[DFT (LDA)] polar orthorhombic (Pca21) HfO₂ with Ce on 6.25% of the cation sites, (111) film at +3% biaxial strain, one quasi-random Hf30Ce2O64 cell, uniform polarization reversal with oxygen crossing the cation planes, through Pbcm (remark: not checked against measurements): switching barrier = 181.9 meV per formula unit, energy of the reversed state relative to the start, with the dopants left in place = -9.9 meV per formula unit, spontaneous polarization (half the charge switched along c) = 74.6 μC/cm²
[transition-state theory with Eckart tunneling on PW6B95-D3(BJ)//ωB97X-D3(BJ)] gas-phase formation of GaClF₂ and HF from GaF₃ and HCl by protonolysis (remark: the same calculation in ωB97M-V missed its lab check on rates; overstated, as the saddle lies below the reactants): log10 of the rate constant in cm³ molecule⁻¹ s⁻¹ (100 °C, high-pressure limit) = -9.5, log10 of the rate constant in cm³ molecule⁻¹ s⁻¹ (200 °C, high-pressure limit) = -9.8, log10 of the rate constant in cm³ molecule⁻¹ s⁻¹ (300 °C, high-pressure limit) = -10.2, log10 of the rate constant in cm³ molecule⁻¹ s⁻¹ (400 °C, high-pressure limit) = -10.5
[r2SCAN+rVV10//rev-vdW-DF2] Pt(CH₂)(CH₃)(CO)₂* → Pt(CH₃)(CO)₂* + CH₂* on Si-terminated PtSi(011) (b < a < c) (remark: this method puts whole depositions too far uphill): reaction energy (each species adsorbed separately) = 0.32 eV
[PBEsol on r2SCAN+rVV10 geometries] freestanding (201)-oriented antipolar Pbca Hf₀.₅Zr₀.₅O₂ thin film with a thickness of 7 cation layers, indexed on a 10.0 × 5.2 × 5.1 Å cell, Hf and Zr in alternate planes, bare (remark: not checked against measurements): surface energy (mean of both faces) = 1.51 J/m², energy relative to the bulk monoclinic (P21/c) phase = 543.8 meV per cation, energy of the crystal that it was cut from relative to the bulk monoclinic (P21/c) phase = 40.9 meV per cation, magnitude of the difference between its faces' vacuum levels = 0.04 eV
[r2SCAN + Landauer transport] Zn_Sc substitution at the Σ5 (210)[001] STGB in Cu3Au-type Al₃Sc, 0.89 solute atoms per nm² (remark: this method missed its lab check on pure metals' clean boundaries; may not be converged): specific resistance added to the clean boundary's = 0.16 fΩ m², specific resistance = 1.69 fΩ m², mean electron reflection probability = 49.4 %, Landauer conductance per area = 0.2915 ×10¹⁵ S/m²
[r2SCAN+rVV10//rev-vdW-DF2] reaction RuCp2* → Ru(cyclo[CCHCHCHCH])(Cp)* + H* on Ru(0001) precovered with 1.3 (Cp) per nm², 1.59 nm² cell (remark: the same calculation in rev-vdW-DF2 missed its lab check on clean surfaces' barriers; the top lies below the separated reactants or products): activation barrier from the adsorbed reactant = -0.03 eV
[LAK on r2SCAN geometries] a-In–Ga–Zn–O with cation ratio In:Ga:Zn = 1:1:2, O vacancy (charge +1; the missing O was bonded to 1 In and 2 Zn; nearest metals Zn at 1.7 Å, Zn at 2.2 Å, In at 2.2 Å, Zn at 2.8 Å and In at 3.2 Å) (remark: not checked against measurements; a learned potential made the glass; it may ionize in a larger cell; this form is never the stable one in HSE06): standard deviation of the whole ESR pattern from In, Ga and H hyperfine splittings = 63.5 mT, standard deviation of the whole ESR pattern from In, Ga and H hyperfine splittings (without the nucleus that adds most) = 18.3 mT, participation ratio of the spin (as a share of a cell of about 160 atoms) = 0.089
[a collision-limit estimate on r2SCAN-D4//PBE0-D3(BJ)] gas-phase reaction AlH2(OtBu) → AlH2 + OtBu (remark: not checked against measurements): log10 of an upper bound on the high-pressure rate constant in s⁻¹ (200 °C) = -32.4, log10 of an upper bound on the high-pressure rate constant in s⁻¹ (300 °C) = -23.5, log10 of an upper bound on the high-pressure rate constant in s⁻¹ (400 °C) = -17.3